Task: estimate the r²SCAN result for an O atom (bonded to 1 In, 1 Ga and 1 Zn; 2.79 Å from the defect) at an O vacancy holding one H (charge +1; as H on metal; the missing O was bonded to 1 In, 1 Ga and 2 Zn; nearest metals Ga at 1.9 Å, Zn at 2.1 Å, Zn at 2.5 Å, In at 2.6 Å and Ga at 3.5 Å) in amorphous InGaZnO4 quenched at 3 K/ps (remark: not checked against measurements; a learned potential made the glass; without the cell's charged background, about 0.2 eV higher per unit of positive charge; with the core hole its sign may differ).
Answer: O 1s BE shift (initial state only) vs. mean O BE of the defect-free film -0.43 eV and initial-state contribution to the O 1s binding energy shift, referenced to the same atom with no defect present -0.14 eV